PBE gives C substituting for N in Cu4SnN4 (P-43m) (12.5% C) a length of lattice vector a of 4.812 Å, an average distance from the dopant site to its 5 nearest neighbors of 2.060 Å and a change in average atomic volume of 0.234 %.